DFT results

bare, unpassivated (001) surface of the monoclinic polymorph of HfO2, surface Hf atom (bonded to 4 O, and to 2 Cl of the adsorbate; 0.8 Å below the adsorbate-free surface's top heavy atom) beside intact adsorbed HfCl4, coverage 0.95 per nm²; HSE06 ΔSCF on r²SCAN+rVV10 geometries (remark: its lab check passed, but had no case like this; the surface is metastable, as it has a lower form; partly dissociated, with a bond stretched by over 18%; its calibration, in a metal, may not carry over; a bond of the surface opens; less sure for a transition metal in a compound); Hf 4f7/2 binding energy (referenced to the vacuum level of the adsorbate-free surface, calibrated to one measured line) 22.41 eV